Simulation summary

r2SCAN meta-GGA gives the VTi2Si5Sb (001) surface [Pmmn] (remark: on (001), nearest to V) a r2SCAN H2(g) dissociative chemisorption barrier of 1.03 eV, a r2SCAN transition-state energy for H2 dissociation of 1.03 eV and a final-state energy for H2 dissociation onto adjacent sites (r2SCAN) of 0.63 eV.

r2SCAN meta-GGA gives the (11-21) surface of SrPd5 [P6/mmm] a work function Φ of 4.21 eV.

r2SCAN meta-GGA gives NbSr3NaO6 [R-3c] a magnetic moment per atom of 0.00 μ_B/atom.

r²SCAN+rVV10 gives the (103) surface of La2SbO2 [I4/mmm] a work function Φ of 2.46 eV.

VASP (PBEsol with hybrid band edges) predicts that CdTe with As impurities at 10^17.3 cm⁻³, grown at 500 °C under conditions corresponding to 0.1 on a scale from anion-poor (0) to anion-rich (1) (remark: in holes, at the solubility limit) has a log10 of the doping limit in cm⁻³ of 16.68.

DD-r²SCANH predicts that beta-BeLi2SiO4 has a theoretical Eg of 10.40 eV.

r2SCAN meta-GGA predicts that LiCdPO4 [Pnma] has a magnetic moment per atom of 0.00 μ_B/atom.

VASP (PBE) gives a 5 um, 1e17 cm^-3 doped 2H-AlP layer a breakdown voltage VB of 30.1 V, a maximum field strength at breakdown of 1.06 MV/cm, a field at which the electron impact ionization coefficient reaches 10⁴ cm⁻¹ of 0.628 MV/cm and an electron vd at breakdown of 0.817 10⁷ cm/s.

r²SCAN+rVV10 predicts that Ag2HgBr4 [Fd-3m] has a V/N of 28.3 A^3/atom.

VASP (PBEsol with hybrid band edges) gives SnS with Na impurities at 10^18.4 cm⁻³, grown at 300 °C under conditions corresponding to 1 on a scale from anion-poor (0) to anion-rich (1) a log10 hole carrier concentration (cm-3) of 18.52 and a dopant supersaturation of -0.304 eV.

r2SCAN meta-GGA predicts that ordered Na1.2Li2.8SiO4 [P1] has a V/N of 10.3 A^3/atom.

r2SCAN meta-GGA predicts that alpha-BeSO4 has an area-averaged γ of the equilibrium crystal shape (ECS) of 0.59 J m-2, an area fraction of the dominant facet family in the Wulff shape of 62 %, a flatness of the Wulff construction of 1, an elongation of the equilibrium morphology of 1.14, a Wulff crystal sphericity of 0.90 and a ΔEf (5 nm particle) of -1.922 eV per atom.

r2SCAN meta-GGA gives Rh6YP4 [P-6] a magnetic moment per atom of 0.00 μ_B/atom.

r2SCAN meta-GGA predicts that the Bi2NiLa (100) surface [P4/nmm] (no spin) has a work function Φ of 3.63 eV.

HSE06 hybrid DFT gives Ir3Zr2ThSb3 [Imm2] a theoretical minimum direct band gap of 1.91 eV.

Our DFT code (r²SCAN) predicts that SnS with 10% SnSe, doped with 10^19.42 cm⁻³ Li, grown at 400 °C with anion share 1 and 10^−1.5 bar of hydrogen, annealed at 400 °C (remark: hydrogen from H2 or its compound with the anion, whichever gives it the lower chemical potential) has a log10 hole carrier concentration (cm-3) of 19.83, a common logarithm of the compensating charge per cubic centimetre of 12.03, a solid solubility as log10(atoms/cm³) of 20.32 and a dopant supersaturation of -0.237 eV.